1. Lu6RuO12 (space group No. 148), Li_i^× defect, 38-atom supercell, elemental reference states: r2SCAN meta-GGA defect formation enthalpy ΔHf -2.78 eV
2. VCl2I (space group Amm2), neutral I interstitial, 32-atom cell, from the pure elements: r2SCAN meta-GGA (remark: doubtful: it includes the strain energy of another functional's geometry) defect formation enthalpy ΔHf 1.77 eV
3. Hf3NbC4 (space group No. 65), V_Hf^× defect (site 1 of 2), 32-atom supercell, elemental reference states: r²SCAN+SOC (remark: doubtful: it includes the strain energy of another functional's geometry) defect formation enthalpy ΔHf 7.70 eV
4. Ba3InSe4Cl (space group No. 140), V_Ba^× defect (14-fold site), 36-atom supercell, elemental reference states: GGA-PBEsol (remark: doubtful) defect formation enthalpy ΔHf 7.04 eV
5. HgZn3SeTe3 (space group No. 38), V_Zn^× defect (next to 1 Se and 3 Te), 32-atom supercell, elemental reference states: GGA-PBEsol defect formation enthalpy ΔHf 1.65 eV
6. Y2Sc2GaN5 (space group No. 166), V_Y^× defect, 30-atom supercell, elemental reference states: r2SCAN meta-GGA defect formation enthalpy ΔHf 9.04 eV
7. Ga8AsSb7 (space group P2), neutral Sb-on-Ga antisite (site 2 of 4), 32-atom cell, from the pure elements: PET-OMAD-S+D3(BJ) (machine-learned potential) defect formation enthalpy ΔHf 1.32 eV
8. Sr2CoCuP2 (space group P-6m2), neutral Sr vacancy, 24-atom cell, from the pure elements: optB88-vdW (remark: doubtful: it includes the strain energy of another functional's geometry) defect formation enthalpy ΔHf 3.51 eV
9. Sr2Zn3SnGe4 (space group No. 115), Sr_Zn^× defect (4-fold site), 30-atom supercell, elemental reference states: r²SCAN+rVV10+SOC defect formation enthalpy ΔHf 0.15 eV
10. InGaAl4Sb6 (space group P1), neutral Al vacancy (site 4 of 4), 24-atom cell, from the pure elements: mBEEF (remark: doubtful: it includes the strain energy of another functional's geometry) defect formation enthalpy ΔHf 3.04 eV
11. Au4Ag4Sn (space group I4/mmm), neutral Au vacancy, 27-atom cell, from the pure elements: PET-OMAD-S (machine-learned potential) defect formation enthalpy ΔHf 0.69 eV
12. MnPd7 (space group Fm-3m), neutral Mn vacancy, 32-atom cell, Pd-rich: GGA-PBEsol (remark: not the ground state) defect formation enthalpy ΔHf 1.10 eV
13. Mg2Pt4AlSi3 (space group No. 115), Al_Mg^× defect, 40-atom supercell, elemental reference states: r²SCAN+SOC (remark: doubtful: it includes the strain energy of another functional's geometry) defect formation enthalpy ΔHf 1.15 eV
14. CdHg4Te5 (space group I-4), neutral Te interstitial, 30-atom cell, from the pure elements: vdW-DF-cx (remark: doubtful: it includes the strain energy of another functional's geometry) defect formation enthalpy ΔHf 1.59 eV
15. TaNb6 (space group No. 139), Ta_Nb^× defect (site 2 of 3), supercell of 35 atoms, under tantalum-rich conditions: HSE06 hybrid DFT (remark: doubtful: it includes the strain energy of another functional's geometry) defect formation enthalpy ΔHf -0.03 eV
16. NbRhPtPd (space group I-4m2), neutral Rh-on-Nb antisite, 32-atom cell, from the pure elements: HSE06 hybrid DFT (remark: doubtful: it includes the strain energy of another functional's geometry) defect formation enthalpy ΔHf 2.59 eV
17. AgMnBr3 (space group No. 12), V_Ag^× defect, 30-atom supercell, elemental reference states: MACE-MPA-0 (machine-learned potential) defect formation enthalpy ΔHf 0.13 eV
18. ZrTi3C2S2 (space group No. 156), V_S^× defect (next to 6 Ti), 32-atom supercell, elemental reference states: DFT-LDA (remark: doubtful: it includes the strain energy of another functional's geometry) defect formation enthalpy ΔHf 4.47 eV
19. Hf3Ti3Ge2Si (space group No. 157), V_Ti^× defect, 27-atom supercell, elemental reference states: r2SCAN meta-GGA defect formation enthalpy ΔHf 3.24 eV
20. In3Al3N4P2 (space group No. 1), V_N^× defect (next to 1 Al), 24-atom supercell, elemental reference states: r2SCAN meta-GGA defect formation enthalpy ΔHf 2.61 eV
21. ZrTaMo14 (space group No. 65), V_Mo^× defect (site 1 of 6), 32-atom supercell, elemental reference states: PET-OMAD-S (machine-learned potential) defect formation enthalpy ΔHf 3.48 eV
22. Cr3Co (space group Pm-3n), neutral Co-on-Cr antisite, 32-atom cell, Cr-rich: GGA-PBEsol defect formation enthalpy ΔHf -0.03 eV
23. Sc2ZrIr9 (space group No. 123), N_i^× defect, 24-atom supercell, elemental reference states: HSE06 hybrid DFT (remark: doubtful: it includes the strain energy of another functional's geometry) defect formation enthalpy ΔHf 0.57 eV
24. Hf2GaBi3 (space group No. 115), O_i^× defect, 24-atom supercell, elemental reference states: MACE-MPA-0 (machine-learned potential) defect formation enthalpy ΔHf -3.64 eV
25. Mg7Au (space group No. 225), N_i^× defect, supercell of 64 atoms, under gold-rich conditions: OFR2 (remark: doubtful: it includes the strain energy of another functional's geometry) defect formation enthalpy ΔHf -1.72 eV
26. Ga3AlP3Sb (space group No. 25), Ga_Sb^× defect, 32-atom supercell, elemental reference states: MACE-MPA-0 (machine-learned potential) defect formation enthalpy ΔHf 0.43 eV
27. MgScCrS4 (space group No. 74), Cr_Mg^× defect, 28-atom supercell, elemental reference states: r2SCAN meta-GGA defect formation enthalpy ΔHf 2.06 eV
28. RbLiWO4 (space group No. 82), V_O^× defect, 28-atom supercell, elemental reference states: rVV10 (remark: doubtful: it includes the strain energy of another functional's geometry) defect formation enthalpy ΔHf 4.93 eV
29. Fe15Ni (space group No. 221), V_Fe^× defect (site 1 of 4), supercell of 32 atoms, under nickel-rich conditions: r²SCAN+rVV10 defect formation enthalpy ΔHf 2.29 eV
30. SrYPb6 (space group Fm-3m), neutral Sr vacancy, 32-atom cell, from the pure elements: MACE-MPA-0 (machine-learned potential) defect formation enthalpy ΔHf 1.82 eV
31. PtNiSb4 (space group No. 10), Pt_Sb^× defect (next to 2 Ni, 1 Pt and 1 Sb), 24-atom supercell, elemental reference states: PET-OMat-S (machine-learned potential) defect formation enthalpy ΔHf 1.12 eV
32. Sc5Rh4Sn (space group No. 123), Sn_Rh^× defect (site 2 of 2), 40-atom supercell, elemental reference states: r²SCAN+rVV10 defect formation enthalpy ΔHf 1.66 eV